Calculated properties

crystal & space group & functional & permittivity at 633 nm (ε1) & permittivity at 633 nm (ε2) \\
\hline
tetragonal Sc4RuAu3 & P4/mmm & r2SCAN meta-GGA & -0.80 & 9.6 \\
TiNi4Al3 & P4/mmm & r2SCAN meta-GGA & 7.1 & 17 \\
orthorhombic BaRh2Sn2 & Fddd & r2SCAN meta-GGA & -0.05 & 10 \\
orthorhombic Ir2In2B & Immm & r2SCAN meta-GGA & -1.2 & 7.9 \\